Calculated properties

| Formula | Symmetry | Method | Calculated electronic band gap [eV] |
|---|---|---|---|
| olivine-type Mg2SiS4 | Pnma | r2SCAN+rVV10 | 3.4 |